First-principles data

Calculations on a V_Ge center in rutile germanium dioxide (charge -1, spin 1/2, about Cs symmetry, nucleus: Ge with 6 O at 1.77 to 1.96 Å, 3.48 Å from the atom with the most spin, mean of 2 alike) with DD-PBE0 on HSE06 geometries (remark: the state is in doubt) yield a nuclear quadrupole coupling constant CQ of ⁷³Ge of 47.4 MHz and an atomic spin population (Voronoi partitioning) of 0.001 electrons.